Simulation summary

Task: estimate the r2SCAN result for hexagonal HfWN₂ (space group P6̄m2) (under biaxial strain of +1.2% in the (0001) plane).
Answer: D(E) averaged from about 0.2 eV below to about 0.2 eV above E_F 0.279 states/eV per atom, average band velocity magnitude at E_F 2.698 10⁵ m/s, elastic strain energy 5.774 meV/atom and direction-averaged in-plane stress σ_ip (positive for tension) 7.067 GPa